Calculated properties

1. α-cristobalite SiO2(101) with 4.9 NH2 per nm², reaction N-H* + HfCl4 → N-HfCl3* + HCl, 1.63 nm² cell: r2SCAN+rVV10 (remark: the slab has a lower form; the surface is metastable, as it has a lower form) Bader charge of the reacting H atom at the transition state 0.43 e, Bader charge of the reacting Hf atom at the transition state 2.52 e, Bader charge of the reacting Cl atom at the transition state -0.60 e
2. hydroxylated monoclinic ZrO2(-111), with 4.5 bridging OH per nm², reaction O-H* + HfCl4 → O-HfCl3* + HCl at a full inhibitor layer of aniline (bound by aniline + OH* → C6H6N* + H2O; 2.3 per nm²), 1.33 nm² cell: r2SCAN+rVV10 (remark: an unconfirmed saddle) Bader charge of the reacting H atom at the transition state 0.38 e, Bader charge of the reacting Hf atom at the transition state 2.55 e, Bader charge of the reacting Cl atom at the transition state -0.37 e
3. TiN(111) + 1 ML O (next-layer N sites) + 1/3 ML H (on O), reaction O-H* + MoO2Cl2 → O-MoO2Cl* + HCl, 0.93 nm² surface unit cell: r2SCAN+rVV10 Bader charge of the reacting H atom at the transition state 0.43 e, Bader charge of the reacting Mo atom at the transition state 2.52 e, Bader charge of the reacting Cl atom at the transition state -0.45 e
4. amorphous TiO₂ with 4.1 OH/nm², reaction O-H* + MoO2Cl2 → O-MoO2Cl* + HCl at a full inhibitor layer of 3-hexyne (bound by hexyne + H* → C6H11*; 2.7 per nm²), less one molecule per cell,, 1.46 nm² surface unit cell: r2SCAN+rVV10 (remark: an unconfirmed saddle; one patch of a glass that a learned potential made) Bader charge of the reacting H atom at the transition state 0.46 e, Bader charge of the reacting Mo atom at the transition state 2.60 e, Bader charge of the reacting Cl atom at the transition state -0.51 e
5. amorphous HfO2 with 6.7 OH per nm², reaction O-H* + Hf(MeCp)2Me(OMe) → O-Hf(MeCp)2Me* + MeOH (Hf(MeCp)2Me(OMe) = methoxo(methyl)bis(methylcyclopentadienyl)hafnium) at a full inhibitor layer of acetic acid (bound by AcOH + OH* → C2H3O2* + H2O; 6.7 per nm²), less one molecule per cell,, 1.19 nm² cell: r2SCAN+rVV10 (remark: a surface atom is drawn up, over an unknown barrier; an unconfirmed saddle; one patch of a glass that a learned potential made) Bader charge of the reacting H atom at the transition state 0.62 e, Bader charge of the reacting Hf atom at the transition state 2.30 e
6. clean (0001) facet of Ru, reaction [C4H9N]H* + Hf(NMe2)4 → [C4H9N]Hf(NMe2)3* + HNMe2 (Hf(NMe2)4 = tetrakis(dimethylamido)hafnium) at a full inhibitor layer of butylamine (bound by BuNH2 → C4H10N* + ½ H2; 2.5 per nm²), 1.57 nm² surface unit cell: r2SCAN+rVV10 (remark: an unconfirmed saddle) Bader charge of the reacting H atom at the transition state 0.48 e, Bader charge of the reacting Hf atom at the transition state 2.47 e
7. β-phase Si₃N₄(0001) with surface group densities of 6.0 nm⁻² (NH₂) and 6.0 nm⁻² (NH), reaction N-H* + Hf(NEt2)4 → N-Hf(NEt2)3* + HNEt2 (first ligand exchange), surface cell area 1.50 nm²: r2SCAN+rVV10 Bader charge of the reacting H atom at the transition state 0.47 e, Bader charge of the reacting Hf atom at the transition state 2.45 e
8. amorphous Ta₂O₅ with 4.7 OH/nm², reaction O-H* + HfCp(OMe)3 → O-Hf(OMe)3* + CpH (HfCp(OMe)3 = (cyclopentadienyl)trimethoxohafnium), 1.27 nm² surface unit cell: r2SCAN+rVV10 (remark: one patch of a glass that a learned potential made; the slab has a lower form) Bader charge of the reacting H atom at the transition state 0.41 e, Bader charge of the reacting Hf atom at the transition state 2.65 e
9. clean (110) facet of W, reaction C6H6N* + NH3 → aniline + NH2* at a full inhibitor layer of aniline (bound by aniline → C6H6N* + ½ H2; 2.0 per nm²), 1.48 nm² surface unit cell: r2SCAN+rVV10 (remark: the reference surface relaxed to a lower form) Bader charge of the reacting H atom at the transition state 0.51 e
10. hydroxylated α-Al2O3(0001), with 15.3 bridging OH per nm², reaction O-H* + O-SiH2(NEt2)* → (O)2SiH2* + HNEt2 (later ligand exchange; following O-H* + SiH2(NEt2)2 → O-SiH2(NEt2)* + HNEt2; the grafted Si is bonded to one O of the surface), 1.37 nm² cell: r2SCAN+rVV10 Bader charge of the reacting H atom at the transition state 0.58 e, Bader charge of the reacting Si atom at the transition state 3.09 e, Bader charge of the reacting N atom at the transition state -1.35 e
11. clean (110) facet of Mo, reaction BuPO3H2 → O2P(OH)Bu* + H* (by O-H scission; BuPO3H2 = butylphosphonic acid), 1.12 nm² surface unit cell: r2SCAN+rVV10 Bader charge of the reacting H atom at the transition state 0.19 e
12. w-CoO(0001) with a bridging OH density of 5.7 × 10¹⁴ cm⁻² (Co native oxide model), reaction O-H* + HfCp(OMe)3 → O-Hf(C5H5)(OMe)2* + MeOH (HfCp(OMe)3 = (cyclopentadienyl)trimethoxohafnium), 1.40 nm² surface unit cell: r2SCAN+rVV10 Bader charge of the reacting H atom at the transition state 0.61 e, Bader charge of the reacting Hf atom at the transition state 2.58 e
13. GaN(0001), with OH on three in four of the top Ga atoms and H2O on the rest, reaction O-H* + HfCl4 → O-HfCl3* + HCl (first ligand exchange), surface cell area 1.05 nm²: r2SCAN+rVV10 (remark: other bonds change too; the polar slab has an unscreened field) Bader charge of the reacting H atom at the transition state 0.49 e, Bader charge of the reacting Hf atom at the transition state 2.58 e, Bader charge of the reacting Cl atom at the transition state -0.56 e